Calculated properties

| Crystal | Space group | Theory | Result |
|---|---|---|---|
| ordered RbMg0.5Zn0.5F3 | Fm-3m | DFT-r2SCAN | formation energy from the elements -3.2 eV atom⁻¹ |
| Ti4AlCO2(10-10) slab | P6_3/mmc | DFT-r2SCAN | surface energy σ 1.7 J/m^2 |
| ZrW31 | Fm-3m | DFT-r2SCAN | V/N 16 Å^3/atom |
| InAsTe3 | P21/c | DFT-HSE06 | formation energy from the elements -0.1 eV atom⁻¹ |